Calculated properties

r²SCAN on r²SCAN+rVV10 geometries gives a C atom (bonded to 3 H and Al; one of 2 alike) of intact adsorbed AlMe2Cl on AlN(101̄0) with 1 ML of OH on Al and 1 ML of H on N (1 ML = one per top-layer atom of that element) (at a coverage of 1.08/nm²) (remark: the surface is metastable, as it has a lower form) a Q_Bader of C (ground state) of -0.68 e, a Bader atomic charge q(C) in the core-hole final state, hole charge counted of -1.35 e, a Bader electrons gained by the adsorbate upon core-hole creation (overestimates the charge transfer) of 0.07 and an initial-state ΔBE(C 1s) range across like atoms (max − min) of 0.10 eV.
PW6B95-D3(BJ) on a saddle from the learned potential OrbMol-v2 predicts that the gas-phase abstraction reaction of Br atoms with SiHCl₃ to give SiCl₃ and HBr (remark: not checked against measurements; DFT didn't confirm this saddle) has an E_elec(TS) − E_elec(separated reactants) on the doublet surface of -1.5 kJ/mol.
harmonic transition-state theory on RPBE//rev-vdW-DF2 predicts that Cp(ads) → cyclo[CCHCHCHCH](ads) + H(ads) on the Ir(100) surface has a lg(k_fwd/s⁻¹) at 200 °C of 0.7, a lg(k_fwd/s⁻¹) at 300 °C of 2.9, a lg(k_fwd/s⁻¹) at 400 °C of 4.5 and a log10 of the site-normalized backward rate constant in s⁻¹ at unit coverages, 300 °C of 7.1.
HSE06 on r²SCAN geometries gives interstitial Sr in a-Si:H with 10 at.% H (q = +2, mean over supercells) (remark: not checked against measurements; a learned potential made the glass; a lower path may be missing; a saddle is unconfirmed) an Em for migration 10 Å away from the lowest-energy site of 3.19 eV.
RPBE//r²SCAN+rVV10 gives the reaction SiH2Cl* → SiH2* + Cl* (decomposition of an adsorbed fragment; the group's Cl moves to a surface Si atom that is three or more bonds from its site, and its Si atom bonds to a surface Si atom that is two bonds from its site) at the two atoms of one dimer (Si-SiH2Cl and Si-Cl) on otherwise clean Si(001)-2×1 with an in-plane strain of −3.0% (A = 2.22 nm² per surface cell) (remark: not checked against measurements; a state with two lone dangling bonds may have a lower, spin-polarized form; the reference surface relaxed to a lower form) a ΔrE of -0.13 eV.
PBEsol predicts that a lone Cr ad-atom on Cu(111) (remark: the same calculation in r2SCAN+rVV10 missed its lab check on barriers) has a hopping barrier along the easiest diffusion direction of 0.027 eV.
HSE06 predicts that a Ga_{Zr}-N_{O} pair in baddeleyite (zirconia) (charge +1, spin 1/2, on the O site with 3 Zr at a mean 2.09 Å, about C1 symmetry, nucleus: O with 3 Zr at 2.03 to 2.19 Å, 2.84 Å from the atom with the most spin) (remark: this charge is never the stable one) has a smallest-magnitude principal value of the ¹⁷O hyperfine tensor of -3.08 MHz, an intermediate-magnitude principal value of the ¹⁷O hyperfine tensor of -3.20 MHz, a principal component of A(¹⁷O) with the largest absolute value of -12.9 MHz and a core contribution to the ¹⁷O Fermi contact term of 2.48 MHz.
r²SCAN + T-matrix and Boltzmann transport predicts that the C_{O} defect in rutile germanium dioxide (q = -1, S = 1/2, no electron-phonon scattering, defect density 1e20 cm⁻³, orientational average) (remark: this method missed its lab check on dopants that give free carriers; the defect's scattering is probably a little low; leaves out scattering by the defect's spin or reorientation) has a suppression of the phonon thermal conductivity at 300 K of 8.6 % and an additional thermal resistivity at 300 K of 1.8 m K/kW.
HISS gives the Ag_{Sn} defect in rutile tin dioxide [P4₂/mnm] (total magnetic moment 0 μB for q = +1 and 1 μB for q = 0) (remark: a lower electronic state was found; from an extrapolated curve; such barriers missed their lab check, and real ones can be far lower) a classical activation energy for electron capture at charge +1, from the CC diagram of 1.10 eV.
HSE06 gives La on Zr's site next to interstitial H in HfZrO4 [Pc] (polar orthorhombic phase, Hf and Zr in alternate (001) planes, charge +1, spin 1/2, about C1 symmetry, nucleus: O with 1 Zr at 2.13 Å, 2 Hf at 2.15 to 2.24 Å and 1 La at 2.46 Å, 4.68 Å from the atom with the most spin) (remark: a lower, rearranged state exists) a Np↑ − Np↓ in the atom's PAW sphere of 0.013 electrons.
RPBE//rev-vdW-DF2 predicts that BH₃* dissociation into BH₂* + H* on the Mo(110) surface at an acac coverage of 2.3 nm⁻² (1.75 nm² cell, acac: acetylacetonate) (remark: not checked against measurements; the layer rearranges into a higher form than its reference, and a lower one may exist; the layer has a lower arrangement that the search missed) has a reaction energy E_rxn, non-interacting separate adsorbates of 0.14 eV.
r²SCAN+rVV10 predicts that the etch step SF4(g) → F (on 1 Si) + SF3 (on 1 Ge) (SF4 breaking its S-F bond) on bare Si0.5Ge0.5(100), with buckled dimers (p(2×2)) (1.22 nm² cell) (remark: one random arrangement of the alloy) has a ZPE correction to E_ads (before reaction) of 0.01 eV and a ZPE correction to ΔE_rxn (product relative to separated reactants) of 0.00 eV.
r²SCAN+rVV10//rev-vdW-DF2 gives the reaction Al(acac)Cl2* → Al(acac)Cl* + Cl* on Al/Cu-terminated θ-CuAl2(101) (acac: acetylacetonate) (remark: this method puts whole depositions too far uphill) a reaction energy E_rxn, non-interacting separate adsorbates of -0.60 eV.
r²SCAN on HSE06 geometries gives a Mg_{Si}-Si_{N} pair in beta-silicon nitride [P6₃/m] (charge 0, spin 1/2, on the N site with 3 Si at a mean 1.73 Å, about Cs symmetry, nucleus: Si with 3 N at 1.75 to 1.76 Å, with the most spin) (remark: the isotropic part lacks core polarization) a ²⁹Si a_iso of -638 MHz and a ²⁹Si anisotropic HFCC A_aniso (A∥ = A_iso + 2A_aniso) of -33.4 MHz.
PW6B95-D3(BJ)//ωB97X-D3(BJ) predicts that the gas-phase protolysis Al(CH3CH(CH3)O)(CH3)2 + CH3C(O)OH → Al(CH3CH(CH3)O)(CH3C(O)O)(CH3) + CH4 has a H(products) − H(reactants) at 298 K of -217.1 kJ/mol.
r²SCAN molecular dynamics gives the recoil ejection of Al from the surface of initially adsorbate-free Al(110) slab with O added at an areal density of 1.1 nm⁻² (Al launched straight out along the surface normal, E_recoil = 5.551 eV, 6×Al-Al + 1×Al-O bonds, 0.43 Å under the highest atom, A = 0.90 nm², T = 0 K, one run) a site-projected magnetic moment of the Al (atomic spheres) at 8.53 fs of 0.00 μ_B, a site-projected magnetic moment of the Al (atomic spheres) at 17.57 fs of 0.00 μ_B, a site-projected magnetic moment of the Al (atomic spheres) at 25.48 fs of 0.00 μ_B, a site-projected magnetic moment of the Al (atomic spheres) at 35.68 fs of 0.00 μ_B, a site-projected magnetic moment of the Al (atomic spheres) at 47.13 fs of 0.00 μ_B and a site-projected magnetic moment of the Al (atomic spheres) at 58.12 fs of 0.00 μ_B.
rev-vdW-DF2 gives O diffusion along the coincidence interface of Ir(111) with two sheets of graphene (13 surface cells on 16 of graphene, rotated 13.9°, with graphene strained by -0.5% and -0.5%) (remark: the same calculation in r2SCAN missed its lab check; an idealized interface) a diffusion activation energy along [1̄01], including any defect formation of 0.72 eV, a diffusion activation energy along [12̄1], including any defect formation of 0.72 eV, an activation energy difference relative to bulk diffusion, along the easiest direction of -1.82 eV and a Qgb − Qv + E_seg (minimum over directions, E_seg < 0 for segregation) of -5.38 eV.
PBE0-D3(BJ)/SMD//B3LYP-D4 with no outer waters gives the aqueous conversion of [Hf(C4H3O5)(OH)(H2O)3] (distorted capped octahedral, singlet, ligand bound by 1 alcohol O and 2 carboxyl O) to [Hf(C4H4O5)(OH)2(H2O)] (octahedral, singlet, ligand bound by 1 alcohol OH and 2 carboxyl O, protonated at coordinated alcohol O) (balanced by liquid water; ligand, in any protonation state: L-malate) (remark: not checked against measurements) a standard ΔG at 25 °C of -13.6 kJ/mol.
harmonic transition-state theory on r²SCAN+rVV10//rev-vdW-DF2 predicts that the reaction Ta(NH2)F5* → Ta(NH2)F4* + F* on N-terminated ε-TaN(10-11) (remark: the same calculation in rev-vdW-DF2 missed its lab check on barriers; a bond is so stretched that an adsorbate may be little more than its pieces) has a lg(k_fwd/s⁻¹) at 200 °C of 11.7, a lg(k_fwd/s⁻¹) at 300 °C of 11.9 and a lg(k_fwd/s⁻¹) at 400 °C of 12.1.
r2SCAN predicts that a Ga atom (neighbours O at 1.83, 1.85 and 1.93 Å; nearest metal Zn at 2.96 Å; 1.9 Å from the defect) with the most spin in its sphere at an O vacancy holding one H (charge 0; as H on metal; the missing O was bonded to 2 Ga and 1 Zn; nearest metals Ga at 1.7 Å, Ga at 1.9 Å, Zn at 2.0 Å, Zn at 3.1 Å and Ga at 3.3 Å) in non-crystalline Ga-Zn oxide of metal composition Ga:Zn = 2:1 (remark: not checked against measurements; a learned potential made the glass; it may ionize in a larger cell; this method's Ga and In couplings were 30 to 70% too small in two measured radicals; the isotropic part lacks core polarization; this form is never the stable one in HSE06) has a ⁶⁹Ga isotropic HFC constant of 2960 MHz, a principal value of A(⁶⁹Ga) with the smallest magnitude of 2881 MHz, an intermediate-magnitude principal value of the ⁶⁹Ga hyperfine tensor of 2883 MHz and a ⁶⁹Ga hyperfine coupling Azz (largest-magnitude principal value) of 3116 MHz.
transition-state theory on r²SCAN+rVV10 predicts that the reaction AsH3(g) + CH3* → AsH2* + CH4(g) (exchange with a surface group; the molecule's H atom bonds to the surface group's C atom, and the rest of the molecule stays on the surface) at a surface Ga atom at the trench's edge on otherwise clean GaAs(001)-β2(2×4) (a neighbouring As bears H, 2.55 nm² cell) (remark: not checked against measurements) has a log10 of the reaction rate per free site in s⁻¹ from the gas at 1 Torr and 400 °C of -2.4, a log10 of the reaction rate per free site in s⁻¹ from the gas at 1 Torr and 550 °C of -1.6, a log10 of the reaction rate per free site in s⁻¹ from the gas at 1 Torr and 700 °C of -1.0, a log10 k (s⁻¹) for barrier crossing from the adsorbed state, 400 °C of 3.6, a log10 k (s⁻¹) for barrier crossing from the adsorbed state, 550 °C of 5.1 and a log10 k (s⁻¹) for barrier crossing from the adsorbed state, 700 °C of 6.2.
HSE06 on r²SCAN geometries predicts that a Ga atom (bonded to 4 O; to 5 O without the defect; 2.26 Å from the defect) at an O vacancy (charge +2; the missing O was bonded to 1 In and 3 Ga; nearest metals In at 2.0 Å, Ga at 2.3 Å, Ga at 2.3 Å, Ga at 2.6 Å and Ga at 3.4 Å) in a-In–Ga–Zn–O with cation ratio In:Ga:Zn = 1:2:1 (remark: such values missed their lab check; a learned potential made the glass; includes a lasting rearrangement of the glass) has a ⁷¹Ga quadrupolar coupling constant C_Q of 17.0 MHz.
rev-vdW-DF2 predicts that the band of the rock of CH3 bonded to N (mixed with the antisymmetric N-C stretch of CH3 bonded to N; the 3rd highest in wavenumber of 4 such; one mode per cell) at the reacting site after the step Hf(NMe2)4 → Hf(NMe2)3* + NMe2* on Ru(0001) (clean) (in-plane cell area of 1.0 nm²) (remark: such values missed their lab check in r2SCAN+rVV10; the product may have lower forms) has a harmonic frequency of 1004 cm^-1.
r²SCAN on HSE06 geometries predicts that a C_{N}-C_{N} pair in sinoite (disilicon dinitride oxide) (charge -1, spin 1/2, about C1 symmetry, nucleus: Si with 1 O at 1.64 Å, 2 N at 1.72 to 1.73 Å and 1 C at 1.79 Å, 1.79 Å from the atom with the most spin) has a Voronoi spin population of the atom of 0.017 electrons.
r²SCAN+rVV10 gives a shorted capacitor of wurtzite Al0.67Sc0.33N (0001) between Al(111) electrodes (8 cation planes thick, ordered alloy with zigzag chains of the rarer cation, fcc Al strained to fit the film, abrupt single-domain model, polarized from bottom to top, with one N vacancy in the layer of cation plane 3 from the bottom, one per 55 Å², neutral cell, planes counted from the interface that the polarization points away from) (remark: not checked against measurements; an electrode reconstructed) a mean net Bader charge on the cations of cation layer 7 of 2.23 e and a mean net Bader charge on the cations of cation layer 8 of 2.04 e.
r²SCAN+rVV10 gives a 4-atom Sb cluster on Ag(111) (lowest flat-lying form) a minimum Sb–Sb distance within the cluster of 2.92 Å, a shortest adsorbate–Ag(surface) distance of 2.85 Å, a cluster net charge from Bader analysis of 0.17 e, a net Hirshfeld spin moment of the cluster of 0.0 μ_B and an energy to detach the cluster from the support with its shape held frozen (positive if bound) of 5.69 eV.
PBEsol ΔSCF on HSE06 geometries gives an Al atom (bonded to 1 H at 1.73 Å and 4 N at 1.93 to 1.97 Å; bonded to the added H; 4.0 Å into the Al0.25Ga0.75N from the interface at the N face (000-1) of Al0.25Ga0.75N) at interstitial H (charge -1; 4.5 Å into the Al0.25Ga0.75N from the interface at the N face (000-1) of Al0.25Ga0.75N) in a stack of SiO2 on the polar faces of Al0.25Ga0.75N (remark: atoms' shifts narrowly missed their lab check; one small model of the interface; the frozen core made Al's shifts 12% off in test molecules) a ΔEB(Al 2p) with respect to the mean EB inside the Al₀.₂₅Ga₀.₇₅N without the defect of -0.67 eV, an initial-state contribution to the Al 2p core-level shift relative to the mean line position inside defect-free Al₀.₂₅Ga₀.₇₅N of -0.63 eV and a final-state contribution to the Al 2p binding-energy shift relative to the mean line inside defect-free Al₀.₂₅Ga₀.₇₅N of -0.04 eV.
ωB97M-V/SMD//B3LYP-D4 gives the aqueous cleavage of the Ta-O bond of TaO(OH)2-OTaO(OH)2 (a cluster model of Ta2O5) by HF2⁻ (4 further explicit waters, etchant at 1 mol/L, a path on which the metal first binds the new group) (remark: this method missed its lab check; includes the metal's uptake of water; the metal may hold too few waters; forms with a further bridge, which can be much lower, were left out) a ΔG‡ of TS4 (Ta–O bond scission) measured from the separated reactants at 25 °C of -101.3 kJ/mol and a G(product complex) − G(separated reactants) at 25 °C of -133.0 kJ/mol.
optB88-vdW//rev-vdW-DF2 predicts that the H-transfer step from adsorbed CH₃OH to the Rh(100) surface, CH₃OH* → CH₂OH* + H* (remark: the same calculation in rev-vdW-DF2 missed its lab check) has a transition-state energy relative to the adsorbed reactant of 0.58 eV and an Ea,app (from the gas-phase reactant) of -0.13 eV.
optB86b-vdW on r²SCAN geometries predicts that Sb diffusion via vacancies in IrO₂ (iridium oxide) [P4₂/mnm] (Ir-substitutional, in a pair with V_Ir, rich limits at Δμi = 0 or zero vacancy formation energy, whichever is reached first, without other compounds) (remark: the same calculation in r2SCAN missed its lab check; a structure wasn't relaxed in its final electronic state; diffusion in real samples may be far faster) has an Ir-rich activation energy for diffusion via equilibrium vacancies of 7.47 eV and an O-rich activation energy for diffusion via equilibrium vacancies of 4.64 eV.
r²SCAN-D4/SMD//B3LYP-D4 with no outer waters predicts that the aqueous conversion of [Cu(NO3)3(H2O)2]⁻ (square pyramidal, doublet, ligand bound by 3 O) to [Cu(NO3)3(H2O)]⁻ (octahedral, doublet, ligand bound by 5 O) (balanced by liquid water; ligand, in any protonation state: nitrate) (remark: not checked against measurements) has a standard ΔG at 25 °C of 1.2 kJ/mol.
LAK on r²SCAN geometries gives Pmc21 MgZnO₂ doped with 2.6×10^21 cm^-3 Nb on Zn sites (12.5% substitution) (chemically ordered alloy, supercell of neutral dopants, lattice constants from undoped r2SCAN, m dopant site, SOC not included) (remark: not checked against measurements; the host is distorted throughout the cell; another form is close in energy, and other methods may prefer it) a calculated doped-supercell band gap (filled to empty bands, sampled k-points) of 0.988 eV.